Computed values

crystal, system, method, remark, result
amorphous In-Ga-Zn oxide (In:Ga:Zn = 10:1:1), "In atom (bonded to 6 O; 3.64 Å from the defect) at interstitial H (charge -1; as a hydroxyl; nearest metals In at 2.5 Å, In at 2.7 Å, In at 2.8 Å, Ga at 2.8 Å and Ga at 2.9 Å)", DFT (r2SCAN), "not checked against measurements; a learned potential made the glass; it may ionize in a larger cell; metals trap two of the electrons, and in HSE06 such forms are almost never as stable as charge +1; without the cell's charged background, about 0.2 eV higher per unit of positive charge; with the core hole its sign may differ", initial-state In 1s binding-energy shift (relative to its element's mean in the defect-free film) -0.12 eV; initial-state In 1s binding-energy shift (relative to the same atom without the defect) 0.22 eV
"Li+Hf co-substituted rocksalt GaN (cation-site fractions: 12.5% Li, 25% Hf)", "cell and ions relaxed to zero stress, single Ga₃₀Hf₁₂Li₆N₄₈ SQS cell", HSE06 on r²SCAN+rVV10 geometries, not checked against measurements, highest filled level relative to the wurtzite phase's (aligned at the anions) -0.19 eV; lowest empty level relative to the wurtzite phase's (aligned at the anions) -0.24 eV